## α-cristobalite SiO2(101) surface with 4.9 single silanol groups per nm², those unreacted O-H bonds that were held in place (5 per cell) around the step O-HfCl2(OH)* + H2O → O-HfCl(OH)2* + HCl (earlier: HfCl4 binds at O-H and loses Cl as HCl, then H2O replaces the grafted group's Cl with OH, releasing HCl), 1.6 nm² surface cell
finite-field PBEsol results
remark: not checked against measurements; the product may have lower forms; each bond is taken as a local mode
total stretching-mode intensity I_IR after the reaction step (surface-normal field): 221 km/mol

## hydroxylated m-ZrO2(-111) surface at a bridging OH coverage of 4.5 nm⁻², those unreacted O-H bonds that were held in place (2 per cell) around the step O-H* + MoO2Cl2 → O-MoO2Cl* + HCl, 1.3 nm² surface cell
finite-field PBEsol results
remark: not checked against measurements; the product may have lower forms; each bond is taken as a local mode
total stretching-mode intensity I_IR after the reaction step (surface-normal field): 6 km/mol

## otherwise H-saturated Si(111) surface, those unreacted Si-H bonds that were held in place (5 per cell) around the step SiHCl3(g) → SiHCl2* + Cl* (at two neighbouring top atoms (bare Si and bare Si)), 1.2 nm² surface cell
finite-field PBEsol results
remark: not checked against measurements; each bond is taken as a local mode
combined infrared band strength of their stretches prior to the step, for polarisation normal to the surface: 53 km/mol